At the r2SCAN level, the (100) surface of Sr2BeP2 (Cmc21) (5.9 Å film) shows a ⟨dNN⟩ of 2.394 Å, a film thickness (nucleus to nucleus) of 4.438 Å and a smallest interatomic separation of 1.918 Å.
According to LC-ωPBE, Zn4SSe3 (Cm, no. 8) has a median of the optical transition energies of 11.76 eV.
At the PBEsol level, a neutral Mg vacancy in MgCo (Fd-3m) (24-atom cell) shows an electronic density of states near the Fermi level (within about 0.4 eV) of 1.049 states/eV per atom, a spin polarization around the Fermi energy of -45.69 % and a highest spin magnetic moment among all atomic sites of 1.509 μ_B.
According to r2SCAN, neutral interstitial Cu in Ag4Cu3 (R3m, no. 160) (28-atom cell, Ag-rich) (remark: doubtful: the reference from which the result counts may be unsound) has a ΔEf of 1.53 eV.